Calculated properties

WRh [No. 123] was studied in PET-OMAD-S (machine-learned potential), where its polycrystalline shear modulus in the Voigt-Reuss-Hill approximation equals 140.9 GPa, its E_Hill equals 360.7 GPa, its second-order elastic constant C11 equals 557.7 GPa, its second-order elastic constant C12 equals 86.97 GPa, its second-order elastic constant C13 equals 173.8 GPa and its second-order elastic constant C33 equals 478.4 GPa.
MnCdAl4O8 [No. 216] was studied in MACE-MPA-0 (machine-learned potential), where its polycrystalline shear modulus in the Voigt-Reuss-Hill approximation equals 67.05 GPa, its E_Hill equals 178.3 GPa, its highest Gamma-point phonon wavenumber of the calculated cell equals 764.2 cm^-1, its mixing energy relative to CdAl2O4 and MnAl2O4 in the Fd-3m structure equals 13.62 meV atom⁻¹, its ν (Hill average) equals 0.330 and its longitudinal wave velocity of the polycrystalline aggregate equals 7.633 km s⁻¹.
In5GaSe3S3 [No. 156] was studied in MACE-MPA-0+D3(BJ) (machine-learned potential), where its polycrystalline shear modulus in the Voigt-Reuss-Hill approximation equals 17.53 GPa, its E_Hill equals 43.75 GPa, its second-order elastic constant C11 equals 78.32 GPa, its second-order elastic constant C12 equals 28.61 GPa, its second-order elastic constant C13 equals 7.94 GPa and its second-order elastic constant C33 equals 38.68 GPa.
VRh2 [Pnma] was studied in PET-OMat-S (machine-learned potential), where its polycrystalline shear modulus in the Voigt-Reuss-Hill approximation equals 69.49 GPa, its E_Hill equals 189.2 GPa, its ν (Hill average) equals 0.362, its longitudinal wave velocity of the polycrystalline aggregate equals 5.599 km s⁻¹, its isotropic aggregate VS equals 2.606 km s⁻¹ and its elastic-constant Debye temperature TD equals 363.5 K.
CsMnBiCl6 [No. 149] was studied in MACE-MPA-0 (machine-learned potential), where its polycrystalline shear modulus in the Voigt-Reuss-Hill approximation equals 4.03 GPa, its E_Hill equals 10.72 GPa, its second-order elastic constant C11 equals 24.19 GPa, its second-order elastic constant C12 equals 12.80 GPa, its second-order elastic constant C13 equals 6.53 GPa and its second-order elastic constant C33 equals 9.55 GPa.
Within SevenNet-l3i5 (machine-learned potential), MgZnSi2O6 [No. 15] is found to have a polycrystalline shear modulus in the Voigt-Reuss-Hill approximation of 57.40 GPa, an E_Hill of 141.2 GPa, a ν (Hill average) of 0.229, a longitudinal wave velocity of the polycrystalline aggregate of 6.817 km s⁻¹, an isotropic aggregate VS of 4.040 km s⁻¹ and an elastic-constant Debye temperature TD of 591.6 K.
Fe2MnGeN [No. 140] was studied in SevenNet-0 (machine-learned potential), where its polycrystalline shear modulus in the Voigt-Reuss-Hill approximation equals 38.19 GPa, its E_Hill equals 104.5 GPa, its second-order elastic constant C11 equals 194.4 GPa, its second-order elastic constant C12 equals 124.1 GPa, its second-order elastic constant C13 equals 75.36 GPa and its second-order elastic constant C33 equals 245.2 GPa.
K2MgGeS4 [No. 5] was studied in SevenNet-l3i5 (machine-learned potential), where its polycrystalline shear modulus in the Voigt-Reuss-Hill approximation equals 8.74 GPa, its E_Hill equals 23.49 GPa, its ν (Hill average) equals 0.343, its longitudinal wave velocity of the polycrystalline aggregate equals 3.980 km s⁻¹, its isotropic aggregate VS equals 1.945 km s⁻¹ and its elastic-constant Debye temperature TD equals 216.2 K.